DFT results

r2SCAN+rVV10 predicts that C7H4N2O2 (space group P2_12_12_1, orthorhombic) has a mean electron mass of 3.50 electron masses. r2SCAN meta-GGA gives CaGa3Zn4 (space group P4/mmm, tetragonal) a colour CIELAB (L*) of 75, a colour CIELAB (a*) of -1, a colour CIELAB (b*) of -9 and a colour CIELAB (C*) of 9.